Calculated properties

RPBE run on AuCu6 (R-3m), -1.5% uniaxial strain along [0001] finished: atomic volume = 13.5 Å3/atom
PBE run on HgGeSbBi (R3m, No. 160) finished: atomic volume = 35.3 Å3/atom